First-principles data

According to optB88-vdW, PbZrTe3 (R3m) has a computed bandgap of 0.00 eV.